PBEsol predicts that ScYSi3N4O3 (Cmm2) has an average distance from Sc to its 9 nearest neighbors of 2.455 Å.